L12 Au3Ag (Pm-3m) was studied in DFT-LDA, where its longitudinal sound velocity vl (polycrystalline) equals 3.522 km/s, its transverse wave speed cT in a polycrystalline solid equals 1.384 km/s and its Debye temperature from elastic constants equals 183.0 K.
Within SevenNet-l3i5 (machine-learned potential), cubic tantalum(IV) oxide (TaO2) (Pa-3, cubic) is found to have a longitudinal sound velocity vl (polycrystalline) of 4.964 km/s, a transverse wave speed cT in a polycrystalline solid of 1.517 km/s and a Debye temperature from elastic constants of 231.6 K.